DFT results

SnO$_{2}$ (Pnma), neutral point defect H$_{\mathrm{i}}$, O-rich environment, 48 atoms per supercell; r2SCAN; ΔE$_{f}$: -0.1 eV
Cs2Te3 (Immm), neutral Cs interstitial, 35-atom cell, Cs-rich; LDA (remark: doubtful: it includes the strain energy of another functional's geometry); ΔE$_{f}$: -0.3 eV
HfNbMo2N4 (P3m1), neutral Nb-on-Hf antisite, 32-atom cell, from the pure elements; MS-PBEl (remark: doubtful: it includes the strain energy of another functional's geometry); ΔE$_{f}$: 0.9 eV
CdV$_{2}$Br$_{6}$, neutral point defect v$_{\mathrm{Br}}$ (next to 1 Cd and 2 V) in a sheet, pure-element reservoirs, 27-atom supercell; PBEsol (remark: not the ground state); ΔE$_{f}$: 2.9 eV
CuCsSe$_{4}$ (P2$_{1}$2$_{1}$2$_{1}$), neutral point defect Cu$_{\mathrm{i}}$, pure-element reservoirs, 48-atom supercell; HSE06 (remark: doubtful: it includes the strain energy of another functional's geometry); ΔE$_{f}$: 1.0 eV
KRbSe$_{5}$ (Cm), neutral point defect V$_{\mathrm{K}}$, pure-element reservoirs, 28-atom supercell; LDA (remark: doubtful: it includes the strain energy of another functional's geometry); ΔE$_{f}$: 3.2 eV
LuLiS$_{2}$ (R$\bar{3}$m), neutral point defect O$_{\mathrm{i}}$, pure-element reservoirs, 28-atom supercell; SOGGA11 (remark: doubtful: it includes the strain energy of another functional's geometry); ΔE$_{f}$: -0.2 eV
Al$_{2}$FeZr$_{6}$ (P$\bar{6}$2m), neutral point defect Fe$_{\mathrm{Zr}}$ (13-fold site), pure-element reservoirs, 27-atom supercell; HSE06 (remark: doubtful: it includes the strain energy of another functional's geometry); ΔE$_{f}$: 0.0 eV
AlRbSbH (R3m), neutral point defect V$_{\mathrm{Sb}}$, pure-element reservoirs, 32-atom supercell; r2SCAN+D3(BJ)-ATM (remark: doubtful); ΔE$_{f}$: 3.6 eV
Ga$_{5}$Rh$_{6}$Sc (C2/m), neutral point defect Sc$_{\mathrm{Rh}}$ (next to 7 Ga, 6 Rh and 1 Sc), pure-element reservoirs, 36-atom supercell; r2SCAN+D3(BJ)-ATM (remark: doubtful: it includes the strain energy of another functional's geometry); ΔE$_{f}$: 1.0 eV
ordered Sc$_{0.75}$Ga$_{0.25}$N (Cmmm), neutral point defect V$_{\mathrm{N}}$ (next to 1 Ga and 5 Sc), pure-element reservoirs, 32-atom supercell; PET-OMat-S (machine-learned potential); ΔE$_{f}$: 3.4 eV
NbSi$_{4}$C$_{5}$ (I$\bar{4}$m2), neutral point defect C$_{\mathrm{Si}}$ (site 2 of 2), pure-element reservoirs, 50-atom supercell; r2SCAN; ΔE$_{f}$: 3.4 eV
Al$_{3}$Co$_{2}$RhHf$_{3}$ (P31m), neutral point defect Al$_{\mathrm{Co}}$, pure-element reservoirs, 27-atom supercell; HSE06 (remark: doubtful: it includes the strain energy of another functional's geometry); ΔE$_{f}$: -0.5 eV
Ni$_{6}$PtGe (P$\bar{6}$m2), neutral point defect N$_{\mathrm{i}}$, pure-element reservoirs, 24-atom supercell; HSE06 (remark: doubtful: it includes the strain energy of another functional's geometry); ΔE$_{f}$: 0.9 eV
SrSi2-type BaSi$_{2}$, neutral point defect Si$_{\mathrm{i}}$, Si-rich environment, 24 atoms per supercell; PET-OMat-S (machine-learned potential); ΔE$_{f}$: 1.9 eV
Co$_{4}$HfY (F$\bar{4}$3m), neutral point defect Hf$_{\mathrm{Y}}$, pure-element reservoirs, 24-atom supercell; r2SCAN; ΔE$_{f}$: -0.8 eV
PdTa$_{2}$Ti$_{5}$ (Fmm2), neutral point defect O$_{\mathrm{i}}$, pure-element reservoirs, 32-atom supercell; PBEsol; ΔE$_{f}$: -5.3 eV
MnNi4P3Y2 (No. 115), neutral nickel-site vacancy (site 2 of 3), 40-site supercell, all Δμ = 0 relative to the elemental phases; PBEsol; ΔE$_{f}$: 1.4 eV
MoW$_{3}$Se$_{5}$Te$_{3}$ (P1), neutral point defect V$_{\mathrm{W}}$ (next to 3 Se and 3 Te), pure-element reservoirs, 24-atom supercell; optB88-vdW (remark: doubtful: it includes the strain energy of another functional's geometry); ΔE$_{f}$: 2.6 eV
GaCo$_{2}$Ge (Fm$\bar{3}$m), neutral point defect Ge$_{\mathrm{Co}}$, pure-element reservoirs, 32-atom supercell; LDA (remark: doubtful); ΔE$_{f}$: 3.2 eV
Y2RhGa6 (P-3), neutral Rh-on-Y antisite, 27-atom cell, from the pure elements; WC (remark: doubtful: it includes the strain energy of another functional's geometry); ΔE$_{f}$: 2.0 eV
In$_{2}$AgMg$_{9}$ (P4/mmm), neutral point defect V$_{\mathrm{Ag}}$, pure-element reservoirs, 48-atom supercell; PET-OMat-S (machine-learned potential); ΔE$_{f}$: 1.1 eV
CuAsSe2 (Pnma), neutral Cu interstitial, 32-atom cell, from the pure elements; rVV10; ΔE$_{f}$: 0.8 eV
Zn$_{9}$Au$_{2}$Ca$_{3}$ (C2/m), neutral point defect Au$_{\mathrm{i}}$, pure-element reservoirs, 28-atom supercell; HSE06 (remark: doubtful: it includes the strain energy of another functional's geometry); ΔE$_{f}$: 0.4 eV
Y6TaNbO14 (C2/m), neutral Y vacancy (site 3 of 3), 44-atom cell, from the pure elements; r2SCAN+D3(BJ); ΔE$_{f}$: 14.3 eV
RuCr$_{3}$V$_{4}$ (Pmmm), neutral point defect O$_{\mathrm{i}}$, pure-element reservoirs, 32-atom supercell; HSE06 (remark: doubtful: it includes the strain energy of another functional's geometry); ΔE$_{f}$: -2.8 eV
In5P2AsSb2 (Cm), neutral In vacancy (next to 2 As and 2 P), 30-atom cell, from the pure elements; PET-OMAD-S (machine-learned potential); ΔE$_{f}$: 3.4 eV
Y$_{6}$PSe$_{3}$S$_{2}$ (C2/m), neutral point defect N$_{\mathrm{i}}$, pure-element reservoirs, 36-atom supercell; r2SCAN; ΔE$_{f}$: -0.4 eV
GaIn$_{3}$Mg$_{4}$Ba$_{2}$ (P$\bar{4}$m2), neutral point defect B$_{\mathrm{i}}$, pure-element reservoirs, 30-atom supercell; mBEEF (remark: doubtful: it includes the strain energy of another functional's geometry); ΔE$_{f}$: 1.5 eV
Ir$_{2}$TaTi$_{5}$ (P$\bar{4}$m2), neutral point defect Ti$_{\mathrm{Ta}}$, pure-element reservoirs, 32-atom supercell; rev-vdW-DF2 (remark: doubtful: it includes the strain energy of another functional's geometry); ΔE$_{f}$: -0.1 eV
Mo7Ag (C2/m), neutral Mo vacancy (site 2 of 4), 32-atom cell, Ag-rich; PET-MAD-S 1.6 (machine-learned potential); ΔE$_{f}$: 2.8 eV
MoNbS$_{2}$Se$_{2}$ (Pm), neutral point defect V$_{\mathrm{S}}$ (site 3 of 4), pure-element reservoirs, 24-atom supercell; r2SCAN (remark: doubtful: it includes the strain energy of another functional's geometry); ΔE$_{f}$: 3.5 eV